r2SCAN meta-GGA run on Ca2Au in No. 12 finished: calculated band gap with spin-orbit coupling = 0.00 eV
r2SCAN+U run on CaBiCr2O8 in F222 finished: calculated band gap with spin-orbit coupling = 0.00 eV
r2SCAN meta-GGA run on La2VPt3Ge4 in P-4m2 finished: calculated band gap with spin-orbit coupling = 0.00 eV
r2SCAN meta-GGA run on ScHfZn4 in No. 47 finished: calculated band gap with spin-orbit coupling = 0.00 eV
r2SCAN meta-GGA run on Mg4PdPt3 in No. 166 finished: calculated band gap with spin-orbit coupling = 0.00 eV
r2SCAN meta-GGA run on SrCu4Sb2 in No. 136 finished: calculated band gap with spin-orbit coupling = 0.00 eV
r2SCAN meta-GGA run on Ta7Nb2 in No. 164 finished: calculated band gap with spin-orbit coupling = 0.00 eV
HSE06 hybrid DFT run on Pd4InSb3 in No. 44 finished: calculated band gap with spin-orbit coupling = 0.00 eV